| Crystal | Case | Theory | Remark | Isotropic hfcc a(³¹P) [MHz] | Anisotropic part of the ³¹P hyperfine tensor, (A∥ − a_iso)/2 [MHz] |
|---|---|---|---|---|---|
| gallium monophosphide | point defect Ga_P, charge -1, spin 1/2, about Cs symmetry, nucleus: P with 4 Ga at 2.36 to 2.37 Å, 3.9 Å from the atom with the most spin, mean of 2 alike | PBEsol on HSE06 geometries | the isotropic part lacks core polarization; in a test radical the isotropic part was over 25% off the all-electron value | 56.2 | 18.5 |
| indium monophosphide | point defect Na_In, charge -1, spin 1/2, about C3v symmetry, nucleus: P with 3 In at 2.50 to 2.51 Å and 1 Na at 2.66 Å, 4.55 Å from the atom with the most spin, mean of 3 alike | PBEsol on HSE06 geometries | the isotropic part lacks core polarization; in a test radical the isotropic part was over 25% off the all-electron value | 10.3 | 9.39 |